Simulation summary

[DFT-r2SCAN] Co5B2P (I4/mcm): plasma frequency = 3.05 eV, vF,rms = 2.69 ×10⁵ m/s, ρλ = 19.6 ×10⁻¹⁶ Ω m², min. plasma freq. = 2.82 eV, max. plasma freq. = 3.16 eV, ρ × λ (best axis) = 18.5 ×10⁻¹⁶ Ω m²
[r2SCAN+SOC] La2Zr2O5Te2 (I4/mmm): energy separation of the spin-split valence bands = 0.00 meV, linear spin-splitting coefficient for holes = 0.00 eV Å, energy separation of the spin-split conduction bands = 0.00 meV, k-linear conduction-band spin-splitting coefficient = 0.00 eV Å
[r2SCAN+rVV10] SrCaZnSbAs (Cmc21): electron effective mass along b = 0.16 m_e, electron mass parallel to the a-axis = 0.19 m_e, electron effective mass along c = 0.21 m_e
[r2SCAN+rVV10] C10H10FeN12O2 (P21/c): conduction-band effective mass = 2.40 m_e
[DFT-r2SCAN] Y6Ir2Ga (Immm): plasma frequency = 1.61 eV, vF,rms = 1.94 ×10⁵ m/s, ρλ = 40.6 ×10⁻¹⁶ Ω m², min. plasma freq. = 1.53 eV, max. plasma freq. = 1.76 eV, ρ × λ (best axis) = 33.2 ×10⁻¹⁶ Ω m²
[r2SCAN+rVV10] CsAsH2 (Pmmn): energy separation ΔE to the next valence band = 0.17 eV
[DFT-r2SCAN] Na2MgScF7 (Imma): number of electrons in occupied 3d states per Sc atom = 1.0, barycentre of the filled part of the Sc 3d band referenced to the valence band edge Ev = -2.15 eV, number of electrons in occupied 2p states per F atom = 5.7, barycentre of the filled part of the F 2p band referenced to the valence band edge Ev = -1.34 eV
[DFT-r2SCAN] Au6Zn6Ga (P6/mmm): 450 nm reflectance = 74 %, 550 nm reflectance = 75 %, 633 nm reflectance = 77 %, 650 nm reflectance = 78 %